the first transition state in the aqueous cleavage of the Si-N bond of Si(NHSiH3)F2-NHSiH3 (a cluster model of silicon nitride) by acid hydrolysis with H3O⁺, 3 further explicit waters, etchant at 1 mol/L, associative path; at this point: Si-O forms
functional: B3LYP-D4/C-PCM
Si–N_LG distance (LG: leaving group): 1.788 Å
imaginary frequency magnitude: 34 cm^-1
d(Si–O) of the forming bond: 2.894 Å
angle between the forming bond and the leaving-group bond: 67 °

CoCp(CO)2 adsorbed on Si(100)-(2×1), with one OH and one H on each dimer, and every OH on the same side of the row, coverage 0.85 per nm², intact
functional: HSE06-D3//r2SCAN+rVV10
remark: not checked against measurements
adsorption energy (negative if bound): -0.60 eV

a-InGaZnO$_{4}$ (low density, 4.75 g/cc), H atom (neighbours In at 1.91 Å (which has 5 O), In at 2.04 Å (5 O); nearest O at 2.49 and 2.52 Å) at an O vacancy holding two H (charge 0; as two H on metals; the missing O was bonded to 2 In and 1 Ga; nearest metals Ga at 1.7 Å, In at 2.0 Å, In at 2.4 Å, Ga at 3.3 Å and Zn at 3.8 Å)
functional: LAK on r2SCAN geometries
remark: such values missed their lab check, which had only other elements; a learned potential made the glass; the sign means little, as η is near 1
²H quadrupole coupling constant C_Q: 0.033 MHz
asymmetry parameter of the nuclear quadrupole interaction: 0.98

hydroxyl-terminated α-Al$_{2}$O$_{3}$(0001), 15.3 bridging OH per nm², reaction O-H* + SiHCl3 → O-SiHCl2* + HCl (first ligand exchange), 1.37 nm² cell
functional: RPBE//r2SCAN+rVV10
remark: not checked against measurements
reactant adsorption energy (negative if bound): 0.22 eV
net reaction energy including product desorption, from separated reactants to separated products: 0.50 eV
E$_{rxn}$ at the most stable site found (separated products vs. separated reactants): 0.30 eV

amorphous SiO2 with 4.1 OH per nm², reaction Ru(tmm)(CO)3 → Ru(tmm)(CO)2* + CO (Ru(tmm)(CO)3 = tricarbonyl(trimethylenemethane)ruthenium) at a full inhibitor layer of 2,2,6,6-tetramethyl-3,5-heptanedione (enol) (bound by Hthd + OH* → C11H19O2* + H2O; 1.4 per nm²), less one molecule per cell,, 1.45 nm² cell, gas at 10 Pa
functional: transition-state theory on HSE06-D3(BJ)//r2SCAN+rVV10
remark: not checked against measurements; from a constrained structure, not a true saddle; one patch of a glass that a learned potential made; the constraint may raise the top; the slab has a lower form; with estimated vibrations
base-10 logarithm of the per-site net rate in s⁻¹ at 150 °C, assuming no competing reactions: -20.0
base-10 logarithm of the per-site net rate in s⁻¹ at 250 °C, assuming no competing reactions: -16.5
base-10 logarithm of the per-site net rate in s⁻¹ at 350 °C, assuming no competing reactions: -14.1

β-Si$_{3}$N$_{4}$(0001) with 6.0 NH$_{2}$/nm² and 6.0 NH/nm², band of the antisymmetric N-C stretch of CH3 bonded to N (mixed with the skeletal bend at Hf bonded to five N; rock of CH3 bonded to N; 2 modes per cell) at the reacting site after the step N-H* + Hf(NMe2)4 → N-Hf(NMe2)3* + HNMe2, 1.5 nm² cell
functional: rev-vdW-DF2
remark: such values missed their lab check in r2SCAN+rVV10; the product may have lower forms
ω$_{harm}$ (intensity-weighted mean): 1144 cm^-1

dissociation of an isolated SiH$_{2}$ molecule into SiH and H⁻ upon capture of a free electron
functional: ωB97M-V//ωB97X-D3(BJ)
remark: not checked against measurements
E$_{th}$ (thermochemical, 0 K): 2.52 eV

amorphous In-Ga-Zn-O (In:Ga:Zn = 1:3:2), O atom (bonded to 1 Ga and 2 Zn; 3.28 Å from the defect) at an O vacancy holding one H (charge +1; as H on metal; the missing O was bonded to 1 In, 1 Ga and 1 Zn; nearest metals Zn at 1.7 Å, Ga at 2.0 Å, In at 2.6 Å, Ga at 3.1 Å and Ga at 3.2 Å)
functional: r²SCAN
remark: not checked against measurements; a learned potential made the glass; without the cell's charged background, about 0.2 eV higher per unit of positive charge; with the core hole its sign may differ
initial-state contribution to the O 1s binding energy shift from the average over O atoms in the defect-free film: -0.15 eV
O 1s BE shift (initial state only, same atom, defective minus pristine): 0.04 eV

gas-phase dissociative ionization e⁻ + Sb(NMe2) → Sb⁺ + NMe2 + 2 e⁻
functional: ωB97M-V//ωB97X-D3(BJ)
remark: not checked against measurements; a ground state's spin is unsure; an atom's spin-orbit lowering may be too small
E$_{th}$ (thermochemical, 0 K): 10.46 eV

CHCCHCHC* → CCHCHC* + CH* on Ru(10$\bar{1}$1)
functional: r2SCAN+rVV10//rev-vdW-DF2
remark: not checked against measurements
reaction energy for separately adsorbed reactants and products: -1.15 eV

substrate-free ZrO$_{2}$ film with a thickness of 8 cation layers, cut parallel to the (011) plane of the polar Pca21 crystal, polar axis c, at -3% biaxial strain, bare, faces named by its polarization as cut
functional: one-shot HSE06 on r2SCAN+rVV10 orbitals and geometries
remark: not checked against measurements; the film left that phase as it relaxed, and what it became depends on the search; the k-mesh can miss a band edge
ionization energy (IE) of the surface toward which the polarization points: 6.71 eV
ionisation potential at the negatively polarised face: 6.69 eV
electron affinity E$_{vac}$ − E$_{C}$ on the side with positive bound polarization charge: 1.65 eV
E$_{ea}$ (negatively polarised face): 1.63 eV
computed bandgap (counting any surface states): 5.06 eV

CH2OH adsorbed on Mo(110) precovered with 1.7 PhEt per nm², 1.75 nm² cell, PhEt: ethylbenzene
functional: optB88-vdW//rev-vdW-DF2
remark: the same calculation in rev-vdW-DF2 missed its lab check on clean surfaces; the search may have missed a lower arrangement of the layer; the clean surface's cell may differ in width
adsorption energy penalty vs. the clean surface (positive = weaker binding): 0.12 eV

amorphous In-Ga-Zn-O (In:Ga:Zn = 4:2:3), Zn atom (bonded to 5 O at 1.90 to 2.37 Å), defect-free, quenched sample 6
functional: r²SCAN
remark: such values missed their lab check; a learned potential made the glass
⁶⁷Zn NQCC (C_Q): -25.6 MHz
asymmetry parameter of the nuclear quadrupole interaction: 0.31

atomic Ir adsorbed on Ir(111) precovered with 3.9 CO per nm², 1.03 nm² cell
functional: optB88-vdW//rev-vdW-DF2
remark: the same calculation in rev-vdW-DF2 missed its lab check on clean surfaces
formation energy relative to Ir(s): 2.13 eV
adsorption energy penalty vs. the clean surface (positive = weaker binding): 0.40 eV

beta-Ga$_{2}$O$_{3}$, carbon-nitrogen pair ($\mathrm{C_{O}}$–$\mathrm{N_{O}}$), charge 0, spin 1/2, on the O site with 3 Ga at a mean 1.87 Å and the O site with 3 Ga at a mean 1.87 Å, about Cs symmetry, nucleus: N with 1 C at 1.43 Å and 3 Ga at 1.97 to 2.06 Å, part of the defect, 1.43 Å from the atom with the most spin
functional: PBEsol on HSE06 geometries
remark: this charge is never the stable one
¹⁴N isotropic hyperfine coupling constant: 1.61 MHz
nitrogen-14 anisotropic hyperfine parameter (A∥ − a)/2: 7.55 MHz
Voronoi spin population of the atom: 0.147 electrons

adsorbed layer of CH$_{3}$C on Al-terminated Al$_{3}$Ta(110), 1.4 nm² cell
functional: rev-vdW-DF2
surface work function at 0.7 adsorbates/nm²: 4.04 eV
Bader net charge per adsorbed species (mean) at 0.7/nm²: -1.77 e
surface work function at 2.9 adsorbates/nm²: 4.04 eV
Bader net charge per adsorbed species (mean) at 2.9/nm²: -1.77 e
surface work function at 4.3 adsorbates/nm²: 3.96 eV
Bader net charge per adsorbed species (mean) at 4.3/nm²: -1.78 e